Calculated properties

We ran r²SCAN+rVV10 on ordered Cs0.5Li0.5AlTeSe (C2/m, #12) and found that its shear modulus of elasticity is 7 GPa and its Young modulus is 19 GPa.

We ran r²SCAN+U on NiRb2TeO6 (P-3m1, #164) and found that its shear modulus of elasticity is 20 GPa and its Young modulus is 51 GPa.

When AlVO4 (P-1) is calculated with r2SCAN, the shear modulus of elasticity is 60 GPa and the Young modulus is 155 GPa.

When Sb3AsTe2 (P-3m1, #164) is calculated with r²SCAN+rVV10, the shear modulus of elasticity is 24 GPa and the Young modulus is 58 GPa.

When LaCu4P2 (R-3m) is calculated with LDA, the shear modulus of elasticity is 42 GPa and the Young modulus is 115 GPa.

We ran r2SCAN on Cu6PtO8 (P2/m) and found that its shear modulus of elasticity is 24 GPa and its Young modulus is 65 GPa.

We ran r²SCAN+rVV10 on beryllium aluminate (BeAl2O4) (Fd-3m, #227) and found that its shear modulus of elasticity is 169 GPa and its Young modulus is 407 GPa. In experiments on BeAl2O4 (chrysoberyl, Pnma), the shear modulus is 160 GPa (single crystal, 298 K, isotropic average). In experiments on BeAl2O4 (Pnma), the Young's modulus is 446 GPa.

When Ga5OsRu2Co4 (P4/mmm, #123) is calculated with r2SCAN, the shear modulus of elasticity is 109 GPa and the Young modulus is 280 GPa.

We ran r2SCAN on KSbS3 (P21, #4) and found that its shear modulus of elasticity is 9 GPa and its Young modulus is 22 GPa.

We ran r²SCAN+rVV10 on AcAl3Te6 (P4/ncc) and found that its shear modulus of elasticity is 18 GPa and its Young modulus is 44 GPa.

When Cd3S2Cl2 (R-3m, #166) is calculated with r²SCAN+rVV10, the shear modulus of elasticity is 20 GPa and the Young modulus is 51 GPa.

We ran r2SCAN on SrPoO3 (R-3, #148) and found that its shear modulus of elasticity is 27 GPa and its Young modulus is 70 GPa.

When Rh3LaO6 (C2/m, #12) is calculated with r2SCAN, the shear modulus of elasticity is 62 GPa and the Young modulus is 162 GPa.

When Ga2KAsS2 (P-4m2, #115) is calculated with r²SCAN+rVV10, the shear modulus of elasticity is 27 GPa and the Young modulus is 68 GPa.

When Co12PdCu2 (C2/m) is calculated with r2SCAN, the shear modulus of elasticity is 86 GPa and the Young modulus is 225 GPa.

We ran r2SCAN on Al7O10 (C2/m, #12) and found that its shear modulus of elasticity is 81 GPa and its Young modulus is 204 GPa.

When half-Heusler TiIrSb (F-43m) is calculated with r2SCAN, the shear modulus of elasticity is 71 GPa and the Young modulus is 188 GPa.

When orthorhombic lanthanum yttrium oxide is calculated with r2SCAN, the shear modulus of elasticity is 65 GPa and the Young modulus is 170 GPa.

We ran r²SCAN+U+rVV10 on TaNi2Na3O6 (C2/m, #12) and found that its shear modulus of elasticity is 77 GPa and its Young modulus is 193 GPa.

We ran r2SCAN on CsPt8Si8 (C2/m) and found that its shear modulus of elasticity is 50 GPa and its Young modulus is 132 GPa.

When ScTaO4 (Cmmm) is calculated with r2SCAN, the shear modulus of elasticity is 102 GPa and the Young modulus is 263 GPa.

When Ba3SbTe (P3m1, #156) is calculated with r²SCAN+rVV10, the shear modulus of elasticity is 7 GPa and the Young modulus is 18 GPa.

We ran r²SCAN+U+rVV10 on CoMg3O4 (Pm-3m, #221) and found that its shear modulus of elasticity is 123 GPa and its Young modulus is 300 GPa.

We ran r²SCAN+U on V2Cr3Fe3Li4O16 (P-1, #2) and found that its shear modulus of elasticity is 67 GPa and its Young modulus is 169 GPa.